DFT results

lead metastannate in Amm2, #38 by PBE -> minimum optical phonon frequency ω_min at the Γ point (imaginary modes negative) -54.80 cm⁻¹, average high-frequency dielectric constant 5.848, long-wavelength refractive index n_∞ averaged over polarisation directions 2.418
alpha-hafnium by PBEsol -> minimum optical phonon frequency ω_min at the Γ point (imaginary modes negative) 78.96 cm⁻¹
Ca4PTaS8 in C2/m by SevenNet-l3i5 (machine-learned potential) -> minimum optical phonon frequency ω_min at the Γ point (imaginary modes negative) -332.8 cm⁻¹
AgRhPtBi in F-43m, #216 by MACE-MPA-0 (machine-learned potential) -> minimum optical phonon frequency ω_min at the Γ point (imaginary modes negative) 80.41 cm⁻¹
ScBN2 in P-6m2, #187 by rev-vdW-DF2 -> minimum optical phonon frequency ω_min at the Γ point (imaginary modes negative) -449.3 cm⁻¹
PtPdSi in F-43m, #216, uniaxial strain ε = +3% along [001] by PBE (remark: doubtful: differences from other cells or methods may come from unequal k-meshes, smearings or other settings) -> minimum optical phonon frequency ω_min at the Γ point (imaginary modes negative) 149.1 cm⁻¹
Al2CO in P-6m2 by SevenNet-0+D3(BJ) (machine-learned potential) -> minimum optical phonon frequency ω_min at the Γ point (imaginary modes negative) 278.4 cm⁻¹
BaAlGa in P-6m2 by r²SCAN -> minimum optical phonon frequency ω_min at the Γ point (imaginary modes negative) 88.17 cm⁻¹
Li6O2ClBr in P4/mmm, +1.2% uniaxial strain along [001] by MACE-MPA-0 (machine-learned potential) -> minimum optical phonon frequency ω_min at the Γ point (imaginary modes negative) 100.9 cm⁻¹
TaMoO4 in P21/c, #14 by MACE-MPA-0 (machine-learned potential) -> minimum optical phonon frequency ω_min at the Γ point (imaginary modes negative) -53.51 cm⁻¹
InAlAsSb in P3m1, +1.5% biaxial strain in the (10-10) plane, other dimensions held by LDA -> minimum optical phonon frequency ω_min at the Γ point (imaginary modes negative) 46.28 cm⁻¹
ZnSnS2 in R-3m by PET-OMat-S (machine-learned potential) -> minimum optical phonon frequency ω_min at the Γ point (imaginary modes negative) -82.57 cm⁻¹
PbAl2ZrO6 in R32 by MACE-MPA-0+D3(BJ) (machine-learned potential) -> minimum optical phonon frequency ω_min at the Γ point (imaginary modes negative) -245.0 cm⁻¹
TiWCoAl3 in Amm2, #38 by SevenNet-0 (machine-learned potential) (remark: doubtful: it relaxed to a cell whose proportions differ from the given one's by over 8%) -> minimum optical phonon frequency ω_min at the Γ point (imaginary modes negative) 91.52 cm⁻¹
KLiSb2F12 in R-3m, #166 by PET-MAD-S 1.6+D3(BJ) (machine-learned potential) -> minimum optical phonon frequency ω_min at the Γ point (imaginary modes negative) -63.68 cm⁻¹
Al2PAs in P3m1, +3% biaxial strain in the (0001) plane, other dimensions held by MACE-MPA-0 (machine-learned potential) -> minimum optical phonon frequency ω_min at the Γ point (imaginary modes negative) 103.2 cm⁻¹
rocksalt cesium chloride, uniaxial strain ε = +2% along [110] by RPBE -> minimum optical phonon frequency ω_min at the Γ point (imaginary modes negative) 65.77 cm⁻¹, average high-frequency dielectric constant 2.199 [experiment: unstrained CsCl (Pm-3m): electronic permittivity 2.62 (optical frequencies)]
BaAl4 in I4/mmm by PBEsol -> minimum optical phonon frequency ω_min at the Γ point (imaginary modes negative) 77.90 cm⁻¹
Zn2In2O5 in P63/mmc, #194 by PBE -> minimum optical phonon frequency ω_min at the Γ point (imaginary modes negative) 32.52 cm⁻¹
HfWO5 in Amm2, #38 by MACE-MPA-0 (machine-learned potential) -> minimum optical phonon frequency ω_min at the Γ point (imaginary modes negative) -109.8 cm⁻¹
Y2SSe2 in P-6m2, #187 by MACE-MPA-0 (machine-learned potential) -> minimum optical phonon frequency ω_min at the Γ point (imaginary modes negative) -51.22 cm⁻¹
Al8Te2Se3S3 in P3m1, #156 by PBE+D3(BJ) -> minimum optical phonon frequency ω_min at the Γ point (imaginary modes negative) 15.65 cm⁻¹
CaMnS2 in R3m, #160 by SevenNet-0 (machine-learned potential) (remark: not the ground state) -> minimum optical phonon frequency ω_min at the Γ point (imaginary modes negative) 64.10 cm⁻¹
Cs2O6IBr in Cm, #8 by PBEsol -> minimum optical phonon frequency ω_min at the Γ point (imaginary modes negative) 52.10 cm⁻¹, average high-frequency dielectric constant 3.339, long-wavelength refractive index n_∞ averaged over polarisation directions 1.827